Computed values

We ran r²SCAN on Fe2IrGe in F-43m, no. 216 and found that its largest atomic moment is 3.02 μB, its magnetisation is 1.26 T, its size of the spin polarisation at Fermi level is 22 % and its lead of parallel spins over the best other order is 150 meV per magnetic atom.

We ran r²SCAN on ScNbC2 in R-3m, no. 166 and found that its magnetic moment is 0.00 μB per atom.